Compound & System & Functional & Remark & Result \\
\hline
a-SiO$_{2}$ with a surface OH coverage of 4.1 per nm² & reaction O-[C8H11O2Si]* + MoO2Cl2 → O-MoOCl2(O[C8H11O2Si])* at a full inhibitor layer of trimethoxy(phenyl)silane (bound by SiPh(OMe)3 + H* → SiC8H11O2* + CH4O; 2.1 per nm²), 1.45 nm² cell, gas at 10 Pa & transition-state theory on rev-vdW-DF2//r2SCAN+rVV10 & not checked against measurements; one patch of a glass that a learned potential made; the slab has a lower form; with estimated vibrations & log k (base 10, k in s⁻¹) for the surface reaction from the adsorbed state at 400 °C 3.4 \\
non-crystalline Si$_{3}$N$_{4}$ with 4.3 surface NH$_{2}$ and 4.3 surface NH per square nanometer & reaction N-H* + Mo(NMe2)4 → N-Mo(NMe2)3* + HNMe2 (Mo(NMe2)4 = tetrakis(dimethylamido)molybdenum) at a full inhibitor layer of acetylacetone (enol) (bound by Hacac + NH2* → C5H7O2* + NH3; 3.4 per nm²), 1.16 nm² cell, gas at 10 Pa & transition-state theory on rev-vdW-DF2//r2SCAN+rVV10 & not checked against measurements; from a constrained structure, not a true saddle; its edge-sharing tetrahedra may be unusually reactive; its electronic state is in doubt; one patch of a glass that a learned potential made; the slab has a lower form; with estimated vibrations & log k (base 10, k in s⁻¹) for the surface reaction from the adsorbed state at 250 °C -58.4 \\